Computed values

Compound; Symmetry; System; Method; Result
rhombohedral AsInSSi; R3m, rhombohedral; -; HSE; "least vertical distance from the electrons' band to the next, near its edge, in HSE06, up to 5 eV 0.49 eV; limited density-of-states mass of the electrons in HSE06 1.03 mₑ"
hexagonal MoSe2 (molybdenum diselenide); P-6m2, hexagonal; carriers: electrons; HSE; least vertical distance from the electrons' band to the next, near its edge, in HSE06, up to 5 eV 0.72 eV
Sc2GeSe4; R-3m; -; HSE; "least vertical distance from the electrons' band to the next, near its edge, in HSE06, up to 5 eV 0.16 eV; limited density-of-states mass of the electrons in HSE06 0.34 mₑ"
AlSi8As; R3m; -; HSE; least vertical distance from the electrons' band to the next, near its edge, in HSE06, up to 5 eV 0.13 eV
trigonal As8Se3Si6; P31m, trigonal; -; HSE; "least vertical distance from the electrons' band to the next, near its edge, in HSE06, up to 5 eV 0.01 eV; limited density-of-states mass of the electrons in HSE06 1.88 mₑ"
orthorhombic SbTeI (antimony telluroiodide); Pnma, orthorhombic; carriers: electrons; HSE; "least vertical distance from the electrons' band to the next, near its edge, in HSE06, up to 5 eV 0.00 eV; limited density-of-states mass of the electrons in HSE06 0.70 mₑ"
monoclinic ordered GeSe0.5S0.5; P21/m, monoclinic; carriers: electrons; HSE; "least vertical distance from the electrons' band to the next, near its edge, in HSE06, up to 5 eV 0.00 eV; limited density-of-states mass of the electrons in HSE06 0.79 mₑ"
HgI2Cl; P1; -; HSE; "least vertical distance from the electrons' band to the next, near its edge, in HSE06, up to 5 eV 0.59 eV; limited density-of-states mass of the electrons in HSE06 0.97 mₑ"
hexagonal InPSSi; P63mc, hexagonal; -; HSE; "least vertical distance from the electrons' band to the next, near its edge, in HSE06, up to 5 eV 0.00 eV; limited density-of-states mass of the electrons in HSE06 3.02 mₑ"
BiInS3; Pnma; carriers: electrons; HSE; "least vertical distance from the electrons' band to the next, near its edge, in HSE06, up to 5 eV 0.45 eV; limited density-of-states mass of the electrons in HSE06 0.62 mₑ"
monoclinic Hg3I4Te; Cc, monoclinic; -; HSE; "least vertical distance from the electrons' band to the next, near its edge, in HSE06, up to 5 eV 0.21 eV; mean mass of the heavier carrier in HSE06 1.14 mₑ"
rhombohedral Ba2NbO6Tl; R-3, rhombohedral; carriers: electrons; HSE; least vertical distance from the electrons' band to the next, near its edge, in HSE06, up to 5 eV 1.40 eV
orthorhombic ordered Cd0.6Zn0.4Te0.2Se0.8; Imm2, orthorhombic; -; HSE; "least vertical distance from the electrons' band to the next, near its edge, in HSE06, up to 5 eV 1.85 eV; limited density-of-states mass of the electrons in HSE06 0.12 mₑ"
rhombohedral CuTe4YZn2; R3m, rhombohedral; -; HSE; "least vertical distance from the electrons' band to the next, near its edge, in HSE06, up to 5 eV 1.61 eV; limited density-of-states mass of the electrons in HSE06 1.37 mₑ"
orthorhombic Mg2S4Ti; Cmmm, orthorhombic; -; HSE; "least vertical distance from the electrons' band to the next, near its edge, in HSE06, up to 5 eV 0.96 eV; limited density-of-states mass of the electrons in HSE06 0.76 mₑ"
trigonal GaGeSe; P-3m1, trigonal; -; HSE; "least vertical distance from the electrons' band to the next, near its edge, in HSE06, up to 5 eV 0.56 eV; mean electron mass within the layers in HSE06 0.12 mₑ"